Calculated properties

crystal & space group & functional & result \\
\hline
VIr$_{3}$ & Pm$\bar{3}$m & DFT (r2SCAN) & V 3d PDOS at E$_{F}$ (states/eV/V atom) 0.62; Ir 5d PDOS at E$_{F}$ (states/eV/Ir atom) 0.35 \\
MnRh$_{5}$S & P4/mmm & DFT (r2SCAN) & L* 81; CIE a* 1; yellowness (b*) -1; chroma (C*$_{ab}$) 2 \\
Pd3Au2Sn2 & C2/m & DFT (r2SCAN) & L* 79; CIE a* 3; yellowness (b*) 1; chroma (C*$_{ab}$) 3 \\
BaCo(CO$_{3}$)$_{2}$ & P$\bar{1}$ & r2SCAN+U & bulk modulus K 79 GPa \\